Bi2OF4 [R-3m] was studied in HSE06+D3, where its E_f equals -2.09 eV/atom.

Within r2SCAN+rVV10, SiO(SeO3) [Pnma] is found to have an E_f of -1.82 eV/atom.

KTa2Co2BiSb2 [P3m1] was studied in r2SCAN, where its E_f equals -0.18 eV/atom.

zinc-blende MnTe was studied in r2SCAN+rVV10, where its E_f equals -0.54 eV/atom. As measured, MnTe (hexagonal, P63/mmc) has a formation enthalpy of -109.2 kJ/mol (298 K).

Within r2SCAN+U, α-Cu3V2O8 is found to have an E_f of -1.64 eV/atom.

Within PBEsol, NiTeSe [Pnma] is found to have an E_f of -0.30 eV/atom.

Within r2SCAN, BeWO(PO4)2 [P2/c] is found to have an E_f of -2.40 eV/atom.

Within r2SCAN+rVV10, Pb2YAgTe4 [Cmmm] is found to have an E_f of -0.73 eV/atom.

CaHf3S6 [I41/amd] was studied in r2SCAN+rVV10, where its E_f equals -1.88 eV/atom.

Within r2SCAN, GdBiFe2O6 [P2_1/m] is found to have an E_f of -2.10 eV/atom.

Within r2SCAN+rVV10, Tl6Ti2O6Se [C2/m] is found to have an E_f of -1.73 eV/atom.

Within r2SCAN, K2Mg4SiAs2 [I4/mmm] is found to have an E_f of -0.64 eV/atom.

MgBeSiO4 [Pnma] was studied in r2SCAN, where its E_f equals -2.82 eV/atom.

Within r2SCAN+U, KGa2VO6 [I4_1/a] is found to have an E_f of -2.23 eV/atom.

Within r2SCANh, GaWN3 [Cc] is found to have an E_f of -0.30 eV/atom.

Within r2SCAN, SrSiTeO6 [P312] is found to have an E_f of -2.32 eV/atom.

Within r2SCAN, scheelite DyVO4 is found to have an E_f of -3.29 eV/atom.

LaAcAl2O6 [Fm-3m] was studied in HSE06, where its E_f equals -3.42 eV/atom.

YPd2Au [P4/mmm] was studied in r2SCAN+rVV10, where its E_f equals -0.87 eV/atom.

Within r2SCAN, TaCo3 [P63/mmc] is found to have an E_f of -0.08 eV/atom.

Within PBEsol, ThRu2Os2As10P2 [C2/m] is found to have an E_f of -0.49 eV/atom.

Within r2SCAN+rVV10, LaCuPO [P4/nmm] is found to have an E_f of -1.98 eV/atom.

Within r2SCAN, Mn2N [P42/mnm] is found to have an E_f of -0.49 eV/atom.

Tl2InAlTe4 [P4/nbm] was studied in r2SCAN+rVV10, where its E_f equals -0.51 eV/atom.